4-atom tantalum cluster supported on bare β-Si3N4(0001), lowest heaped or upright form by r2SCAN+rVV10 (remark: an atom lies within the surface; the surface is metastable, as it has a lower form) => d_min(Ta-Ta) in the cluster 2.62 Å, shortest adsorbate–N(surface) distance 2.12 Å, total Bader charge of the cluster 3.49 e, Σm_Hirshfeld over the cluster atoms (spin only) 1.6 μB, adhesion energy from a single-point free-cluster reference at the supported geometry (positive if bound) 15.74 eV
AlN(0001) surface with three F atoms per four surface Al atoms, surface Al atom (bonded to 3 N, and to C of the adsorbate; 1.7 Å below the adsorbate-free surface's top heavy atom; one of 2 alike) beside intact adsorbed AlMe3, coverage 1.00 per nm² by HSE06 ΔSCF on r2SCAN+rVV10 geometries (remark: its lab check passed, but had no case like this; the slab has an unscreened polarization field; the slab's own field lowers the top's lines by roughly 0.55 eV against the substrate's; its calibration, in a metal, may not carry over; a bond of the surface opens) => Al 2p3/2 binding energy (referenced to the vacuum level of the adsorbate-free surface, calibrated to one measured line) 79.92 eV
zinc blende Si0.5Ge0.5, fluorine–oxygen complex (F_{i}–O_{i}), an ordered alloy, charge 0, spin 1/2, about Cs symmetry, nucleus: Si with 4 Ge at 2.38 to 2.40 Å, 2.38 Å from the atom with the most spin by DD-PBE0 on HSE06 geometries (remark: this charge is never the stable one; sensitive to the k-mesh; the isotropic part lacks core polarization) => Fermi-contact hyperfine coupling a for silicon-29 -19.1 MHz, anisotropic ²⁹Si hyperfine constant b (A∥ = a + 2b) -4.61 MHz
gas-phase abstraction Ru(acac)3 + CH3 → Ru(CH3C(O)CHC(CH2)O)(acac)2 + CH4, acac: acetylacetonate by PBE0-D3(BJ)//ωB97X-D3(BJ) (remark: the same calculation in ωB97M-V missed its lab check on transition metals' reaction enthalpies) => enthalpy of reaction at 298 K -54.6 kJ/mol
amorphous In2O3, O atom (bonded to 3 In; 3.56 Å from the defect) at an O vacancy with one H 2.5 Å away (charge -1; as H on metal; the missing O was bonded to 3 In; the metals nearest to the vacant site are In at 1.7 Å, In at 2.0 Å, In at 2.5 Å, In at 3.3 Å and In at 4.0 Å) by r2SCAN (remark: such values missed their lab check; a learned potential made the glass; it may ionize in a larger cell; metals trap two of the electrons, and in HSE06 such forms are almost never as stable as charge +1) => ¹⁷O quadrupole coupling C_Q (eQV_zz/h) 5.24 MHz, electric field gradient asymmetry parameter 0.19
gas-phase proton-transfer reaction Mo(NH2)Cl3 + NH3 → Mo(NH2)2Cl2 + HCl by ωB97X-D3(BJ) => length of the newly formed Mo–N bond in the first product 1.91 Å, Mayer bond order (MBO) of the newly formed Mo–N bond in the first product 1.16, partial atomic charge (Hirshfeld) on Mo in product 1 0.69 e, length of the newly formed H–Cl bond in the second product 1.28 Å, Mayer bond order of the new H-Cl bond in the second product 0.99
alpha-GaN, lithium–hydrogen complex (Li_{Ga}–H_{i}), charge 0, spin 1/2, about Cs symmetry, nucleus: Ga with 4 N at 1.94 to 1.95 Å, 3.53 Å from the atom with the most spin by HSE06 (remark: the isotropic part lacks core polarization) => Fermi contact term for ⁶⁹Ga -12.2 MHz, ⁶⁹Ga anisotropic hyperfine parameter b (A∥ = a + 2b) 0.47 MHz
intermediate in the aqueous cleavage of the Si-O bond of Si-OH at a corner of the cage Si4O6, whose other corners bear H (a cluster model of SiO2) by F⁻, 3 further explicit waters, etchant at 1 mol/L, associative path; at this point: adduct by ωB97M-V/SMD//B3LYP-D4 => Wiberg bond index of the Si–O bond to the leaving group 0.72, IAO net charge q(Si) of the central atom 1.90 e, partial charge on the leaving oxygen from intrinsic atomic orbital analysis -0.86 e, WBI(Si–F, new bond) 0.51